Compound, Space group, Case, Method, Shortest interatomic distance d(Cd–Te) at the highest stress for pairs that were neighbours before straining [Å], Longest Cd-Te distance at maximum stress among pairs that are neighbours in the undeformed lattice [Å]
cadmium telluride (CdTe), #216, "in shear on (001) along [110], other stresses relaxed", r²SCAN, 2.78, 3.09